Calculated properties

Q: What does B3LYP-D4/C-PCM with no outer waters give for [Au(NH3)3(OH)]²⁺ in aqueous solution (singlet, square-planar structure)?
A: The shortest bond length from Au to ammonia is 2.048 Å, the longest bond length from Au to ammonia is 2.071 Å and the Au–O distance to the hydroxido ligand is 1.976 Å.